Simulation summary

Compound  Space group  System  Theory  Surface formation energy [J/m2]
LiO3RbZn2  P42/mnm  (310) face  r²SCAN+rVV10  1.0
B2FeInO6  R-3  (01-12) face  r²SCAN+U  1.1
MoIr3  P63/mmc  (0001) surface  r²SCAN  2.7
NTi2Zn MAX phase  -  (20-21) face  r²SCAN+rVV10  2.2
Cd3Ga2Te6  C2  (21-1) face  r²SCAN+rVV10  0.4
CoIrV6  Pm-3  (211) face  r²SCAN  3.1
rock salt scandium monosulfide  Fm-3m  (100) face  r²SCAN  0.6
B2BaO7Sb2  R32  (0001) face  r²SCAN+rVV10  0.5
Cd3GaO4  Pmn21  (010) face  r²SCAN  0.6
GaNSnSr2  P21/m  (012) face  r²SCAN  0.6
Mo2O3  R-3c  (0001) surface  r²SCAN+U  1.5
TiNb3O6  R-3  (21-31) surface  r²SCAN+U  1.2